{"formula": "ordered In0.25Ga0.75Te0.5Se0.25S0.25", "case": "two-dimensional structure", "xc": "r²SCAN", "energy of mixing from In4Te2SeS and Ga4Te2SeS as such sheets [meV/atom]": 20.46}